r2SCAN meta-GGA run on Zr5CaBa4O15 (space group No. 123) finished: compression modulus = 164 GPa
r2SCAN meta-GGA run on GaAg5Pd6 (space group No. 71) finished: compression modulus = 138 GPa
r2SCAN meta-GGA run on In5Cu3Er2 (space group No. 36) (remark: 4f moments left out) finished: total magnetic moment per atom = 0.00 Bohr magnetons per atom
r2SCAN+rVV10 run on OsBiSb14Te24 (space group No. 8) finished: average volume per atom = 32.2 Å³ per atom
r2SCAN+rVV10 run on K2HgTe2 (space group Ibam) finished: shear modulus = 7 GPa, E-modulus = 18 GPa
r2SCAN meta-GGA run on Sc2O5S (space group No. 14) finished: shear modulus = 52 GPa, E-modulus = 133 GPa
r2SCAN+rVV10 run on MgHg7Cd24Se32 (space group P-43m) finished: formation enthalpy = -0.64 eV/atom
r2SCAN meta-GGA run on RuYO3 (space group No. 62) finished: shear modulus = 78 GPa, E-modulus = 208 GPa
r2SCAN meta-GGA run on Ga3Co4Ti(1 1 0) surface (space group No. 229) finished: r2SCAN molecular adsorption energy of H2O = -0.96 eV
r2SCAN meta-GGA run on Mo4Nd2LiRbO16 (space group No. 15) finished: ρ_calc = 5.00 g cm⁻³, decomposition energy (negative if stable) = -4 meV per atom
r2SCAN+rVV10 run on Cs2Sn(NH2)6 (space group P-3) finished: formation enthalpy = -0.40 eV/atom
optB86b-vdW run on Ag2HgSe2 (space group P21/c) finished: average volume per atom = 22.7 Å³ per atom
r2SCAN+D4 run on ZrS3(0 0 1) surface (space group No. 11) finished: valence band maximum below the vacuum level = 6.30 eV
a learned potential (on structures that it relaxed and DFT didn't) run on Ti3N (space group No. 167), ion: Cu, by: interstitial, directions: 1 finished: lowest barrier to long-range interstitial Cu migration from a machine-learned interatomic potential = 1.97 eV
HSE06 hybrid DFT run on SrBiO2(NO3) (space group Cm) finished: calculated bandgap energy = 3.27 eV
r2SCAN meta-GGA run on CuLuO3 (space group No. 62) finished: ρ_calc = 8.80 g cm⁻³, decomposition energy (negative if stable) = 47 meV per atom, E_coh = 5.59 eV/atom
r2SCAN+rVV10 run on LaZn3As3 (space group Pnma), (100) surface finished: valence band maximum below the vacuum level = 4.60 eV
HSEsol run on sulvanite-type Cu3TaS4 (space group P-43m) finished: average volume per atom = 20.6 Å³ per atom
r2SCAN meta-GGA run on Cu5Y3(0 4 1) surface (space group No. 63) finished: workfunction = 3.11 eV
the equilibrium of acceptors and holes (r2SCAN, with DD-RSH-CAM's dopant levels and band edges) run on WCaO4 (space group No. 88), put: acceptor, on: cation, density: 19, kelvin: 700, level: ddrsh finished: log₁₀ of the hole density p (cm⁻³) at 700 K = 2.9, EF − EV at 700 K = 2.54 eV
r2SCAN meta-GGA run on Ga15SbTe8Se32 (space group No. 82) finished: average volume per atom = 27.2 Å³ per atom
r2SCAN+rVV10 run on ordered Sb2Te2.5Se0.5 (space group No. 8) finished: ρ_calc = 6.27 g cm⁻³, decomposition energy (negative if stable) = 13 meV per atom, E_coh = 2.79 eV/atom
r2SCAN+rVV10 run on Cd2MgTe2S (space group No. 44) finished: ρ_calc = 4.90 g cm⁻³, decomposition energy (negative if stable) = 105 meV per atom, E_coh = 2.90 eV/atom
r2SCAN meta-GGA run on inverse perovskite AlSc3N, V_N[0] defect, N-rich limit finished: formation enthalpy = 5.35 eV